First-principles data

With r²SCAN, we obtain for Cu2CdGeTe2Se2 (Fmm2) an E_form of -0.30 eV per atom.
With RPA@r²SCAN, we obtain for Sr2OsH6 (Fm-3m) an E_form of -0.61 eV per atom.